At the optB88-vdW//rev-vdW-DF2 level, the bond scission of adsorbed SiHOH that gives SiOH* and H* on molybdenum (321) (remark: the same calculation in rev-vdW-DF2 missed its lab check) shows an activation barrier from the adsorbed reactant of 0.03 eV.
At the r2SCAN+rVV10//rev-vdW-DF2 level, the reaction CH3C* → CH3* + C* on Si-terminated C54-TiSi2(111) (remark: the same calculation in rev-vdW-DF2 missed its lab check) shows an activation barrier from the adsorbed reactant of 1.33 eV.
According to r2SCAN+rVV10//rev-vdW-DF2, loss of one H atom from adsorbed C2H5 to the surface, forming C2H4* and H*, on Si-terminated MoSi2(112) in the tetragonal phase (remark: the same calculation in rev-vdW-DF2 missed its lab check) has an activation barrier from the adsorbed reactant of 1.97 eV.
At the optB88-vdW//rev-vdW-DF2 level, the reaction (CH3)2NNH2* → N(CH3)2* + NH2* on Ir(111) precovered with 11.6 F per nm² (1.03 nm² cell) (remark: the same calculation in rev-vdW-DF2 missed its lab check on clean surfaces' barriers) shows an activation barrier from the adsorbed reactant of 0.80 eV and an energy of the transition state less that on the clean surface, both relative to the gas of -1.57 eV.
According to RPBE//rev-vdW-DF2, the reaction Ni(CH2CHCH2)2* → Ni(CH2CHCH2)(CH2CHCH)* + H* on Al/Ni-terminated NiAl(110) (remark: the reactant is unbound in this method, so this means little) has an activation barrier from the adsorbed reactant of 0.75 eV.
At the optB88-vdW//rev-vdW-DF2 level, ring C–H scission of adsorbed ethylcyclopentadiene to adsorbed EtCp and H on the (10-11) face of Ru (EtCpH: 1-ethylcyclopentadiene) (remark: the same calculation in rev-vdW-DF2 missed its lab check) shows an activation barrier from the adsorbed reactant of 0.19 eV and an energy of the transition state relative to the gas-phase reactant of -2.46 eV.
At the RPBE//rev-vdW-DF2 level, the reaction (CH3)3CNH2* → CH3C(CH3)CH3* + NH2* on N/Ti-terminated TiN(100) shows an activation barrier from the adsorbed reactant of 1.69 eV and an energy of the transition state relative to the gas-phase reactant of 1.59 eV.
According to rev-vdW-DF2, splitting of chemisorbed CH3CHCH2N(CH3)CH3 into adsorbed CH3N(CH3)CH2CHCH2 and a hydrogen adatom on Al-terminated θ-CuAl2(001) (remark: this method missed its lab check) has an activation barrier from the adsorbed reactant of 1.50 eV.